compound  case  theory  remark  result
am-InGaZnO<sub>4</sub>  H atom (neighbours Zn at 1.70 Å (which has 3 O), Zn at 1.73 Å (3 O); nearest O at 2.63 and 2.65 Å) with the most spin in its sphere at interstitial H (charge 0; as H on metal; nearest metals Zn at 1.7 Å, Zn at 1.7 Å, Ga at 3.1 Å, Ga at 3.2 Å and Zn at 3.4 Å)  LAK on r2SCAN geometries  a learned potential made the glass; the structure isn't a minimum in HSE06; this form is never the stable one in HSE06  net s spin on the atom (in its PAW sphere) 0.099 electrons
amorphous SiO2 with 4.1 OH per nm²  reaction [C2F3O2]* + Mo(CO)6 → [C2F3O2]Mo(CO)5* + CO at a full inhibitor layer of CF3COOH (bound by CF3COOH + OH* → C2O2F3* + H2O; 3.4 per nm²), less one molecule per cell,, 1.45 nm² cell  HSE06-D3(BJ)//r2SCAN+rVV10  not checked against measurements; one patch of a glass that a learned potential made; the slab has a lower form  reaction energy (from the separated reactants to the adsorbed products) 0.65 eV